With MS-B86bl, we obtain for the (100) surface plane of tetragonal Au4InSnSb2 [I4/mmm] (14.1 Å slab) (remark: doubtful: it includes the strain energy of another functional's geometry) a surface energy per unit area of 0.39 J/m2.
With DFT-HSE06, we obtain for the (110) surface plane of cubic MgIr2In [Fm-3m] (4.5 Å slab) (remark: doubtful: it includes the strain energy of another functional's geometry) a surface energy per unit area of 1.74 J/m2.
Calculations on the (100) surface plane of orthorhombic ordered AlP0.5As0.5 [Pca21] (10.2 Å slab) with DFT (LDA) (remark: doubtful: it includes the strain energy of another functional's geometry) yield a surface energy per unit area of 0.77 J/m2.
With PET-OMAD-S (machine-learned potential), we obtain for the (100) surface of Ta3Mo [I4/mmm] (9.2 Å film) a surface energy per unit area of 2.66 J/m2.
Calculations on the (11-20) surface plane of trigonal Y3C2 [P-3m1] (5.4 Å slab) with DFT-r2SCAN yield a surface energy per unit area of 1.66 J/m2.
With DFT-HSE06, we obtain for the (10-10) surface of ScZr2Zn6 [P6/mmm] (12.8 Å film) (remark: doubtful: it includes the strain energy of another functional's geometry) a surface energy per unit area of 1.76 J/m2.
Calculations on the (11-20) surface plane of WC-type HfS (11.7 Å slab) with WC (remark: doubtful: it includes the strain energy of another functional's geometry) yield a surface energy per unit area of 2.14 J/m2.
With r2SCAN+rVV10, we obtain for the (010) surface plane of monoclinic Ca2PbSnO6 [P21/c] (11.6 Å slab) a surface energy per unit area of 1.48 J/m2.
Calculations on the (110) surface of Zr2Ni2GaSb [I-42d] (8.4 Å film) with DFT-HSE06 (remark: doubtful: it includes the strain energy of another functional's geometry) yield a surface energy per unit area of 2.00 J/m2.
With DFT-PBEsol, we obtain for the (10-10) surface of V2WB6 [P6/mmm] (9.0 Å film) a surface energy per unit area of 2.93 J/m2.
With DFT-PBEsol, we obtain for the (010) surface plane of orthorhombic Ag2TlAsS4 [I222] (16.9 Å slab) a surface energy per unit area of 0.16 J/m2.
Calculations on the (010) surface of NbRu4CuAl4 [Amm2] (4.2 Å film) with MACE-MPA-0 (machine-learned potential) yield a surface energy per unit area of 1.91 J/m2.
Calculations on the (101) surface of Ca2MgCu4 [I4/mcm] (15.0 Å film) with DFT-PBEsol yield a surface energy per unit area of 0.95 J/m2.
With DFT (LDA), we obtain for the (101) surface plane of tetragonal Ca9In4 [I4/m] (9.8 Å slab) (remark: doubtful: it includes the strain energy of another functional's geometry) a surface energy per unit area of 0.63 J/m2.
With HSEsol, we obtain for the (11-20) surface of Nb4InC2P [P-6m2] (6.4 Å film) (remark: doubtful: it includes the strain energy of another functional's geometry) a surface energy per unit area of 2.73 J/m2.
With PET-OMAD-S (machine-learned potential), we obtain for the (010) surface plane of monoclinic WTi2VC4 [C2/m] (6.0 Å slab) a surface energy per unit area of 3.41 J/m2.